Crystal  Space group  System  Theory  d_min(K–Se), q = +2 [Å]  K displacement from the ideal lattice site, charge state +2 [Å]  d_min(K–Se), q = +1 [Å]  K displacement from the ideal lattice site, charge state +1 [Å]  d_min(K–Se), q = 0 [Å]  K displacement from the ideal lattice site, charge state 0 [Å]
tetragonal MgZnSe2  P-4m2  K replacing Zn, an ordered alloy  DD-RSH-CAM  2.93  1.62  2.92  1.70  2.96  0.43